C on O's site in a stack of amorphous Al2O3 between Mo(110) electrodes with 6.2 more O per nm², 8.9 Å from the electrode's outer plane at interface 1, in the amorphous Al2O3, at a site bonded to 3 Al, 8.9×10¹³ per cm² | HSE06 (remark: one site in one model) | defect charge state q at the Fermi level of the electrode -1 e | Bader charge transfer from defect to electrode, in electrons gained by the electrode -0.46 | length of the shortest bond formed by the C atom, with Al 1.84 Å | net Bader charge of the C atom -2.28 e
an O vacancy in a stack of monoclinic HfO2(010) between W(110) electrodes, 8.8 Å from the electrode's outer plane at interface 2, in the monoclinic HfO2, at a site bonded to 3 Hf, 9.4×10¹³ per cm² | r2SCAN (remark: one site in one model; another charge is nearly as low) | defect charge state q at the Fermi level of the electrode 1 e | Bader charge transfer from defect to electrode, in electrons gained by the electrode 0.25 | minimum Hf-Hf distance across the vacant site 3.42 Å
Al replacing Hf in the TiN(001)/m-HfO2(010)/TiN(001) stack with 7.5 additional O per square nanometre, in the m-HfO2 dielectric, 10.8 Å from the terminating plane of the electrode at interface 2, first shell of 7 O, density per area 9.4×10¹³ cm⁻² | LAK (remark: one site in one model) | defect charge state q at the Fermi level of the electrode -1 e | Bader charge transfer from defect to electrode, in electrons gained by the electrode -0.37 | net Bader charge of the Al atom 2.60 e
H-for-O substitution in a monoclinic ZrO2(010) stack with TiN(001) electrodes on both sides and 5.5 extra O per nm², in the m-ZrO2 dielectric, 10.0 Å from the terminating plane of the electrode at interface 1, first shell of 3 Zr, density per area 9.2×10¹³ cm⁻² | HSE06 (remark: one site in one model) | defect charge state q at the Fermi level of the electrode 1 e | Bader charge transfer from defect to electrode, in electrons gained by the electrode 0.38 | length of the shortest bond formed by the H atom, with Zr 2.13 Å | net Bader charge of the H atom -0.63 e
V_O in an o-phase Hf0.5Zr0.5O2 MIM capacitor (TiN(111) electrodes, 5.6 added O per nm²), (2 Hf, 2 Zr)-coordinated site in the orthorhombic Hf0.5Zr0.5O2 film, 8.9 Å off the outer plane of electrode atoms at interface no. 1, 6.3×10¹³ defects per cm² | HSE06 (remark: one site in one model; includes a false magnetism of the electrode) | defect charge state q at the Fermi level of the electrode 0.00 e | Bader charge transfer from defect to electrode, in electrons gained by the electrode 0.00 | shortest interatomic distance across the vacancy (Zr–Hf) 3.37 Å
an O vacancy in a stack of monoclinic HfO2(010) between Mo(110) electrodes with 5.6 more O per nm², 6.8 Å from the electrode's outer plane at interface 1, in the monoclinic HfO2, at a site bonded to 4 Hf, 9.4×10¹³ per cm² | HSE06 (remark: one site in one model) | defect charge state q at the Fermi level of the electrode 0.00 e | Bader charge transfer from defect to electrode, in electrons gained by the electrode 0.00 | minimum Hf-Hf distance across the vacant site 3.37 Å
N_O substitution in the TiN(001)/amorphous Al2O3/TiN(001) sandwich, interface #1, 8.1 Å from the electrode's outermost atomic layer, in amorphous Al2O3, CN = 3 (Al), 8.6×10¹³/cm² | LAK (remark: one site in one model) | defect charge state q at the Fermi level of the electrode -1 e | Bader charge transfer from defect to electrode, in electrons gained by the electrode -0.62 | net Bader charge of the N atom -2.43 e
an O vacancy in a stack of amorphous HfO2 between Pt(111) electrodes, 7.9 Å from the electrode's outer plane at interface 2, in the amorphous HfO2, at a site bonded to 3 Hf, 9.9×10¹³ per cm² | LAK (remark: one site in one model; run without spin) | defect charge state q at the Fermi level of the electrode 2 e | Bader charge transfer from defect to electrode, in electrons gained by the electrode 0.92